Simulation summary

When I* + NH₃* → HI* + NH₂* on Si-terminated tetragonal MoSi₂(112) is calculated with RPBE//rev-vdW-DF2 (remark: a lower minimum lies just before the saddle), the energy barrier measured from the isolated adsorbed reactants is 1.27 eV.